{"compound": "Rb2HgSiSe4", "space_group": "I-42m", "method": "PET-OMat-S (machine-learned potential)", "volume [Å³ per atom]": 31.2}
{"compound": "PtPbBiO6", "space_group": "P312", "system": "under biaxial strain of +1.2% in the (0001) plane", "method": "r2SCAN", "calculated band gap [eV]": 0.00}
{"compound": "CuGeP2", "space_group": "I-42d", "system": "+2% (001) biaxial strain, out-of-plane dimension fixed", "method": "r2SCAN", "mean distance to the nearest neighbour [Å]": 2.304, "shortest distance from Ge to its first shell of neighbours [Å]": 2.368, "longest distance from Ge to its first shell of neighbours [Å]": 2.368}
{"compound": "RhCuTe4", "space_group": "P2/m", "system": "uniaxially strained by -1.6% along [100]", "method": "r2SCAN", "density of states within about 0.2 eV of the Fermi level [states/eV per atom]": 0.314, "energy relative to the unstrained cell [meV/atom]": 1.046, "uniaxial stress, positive in tension [GPa]": -0.769}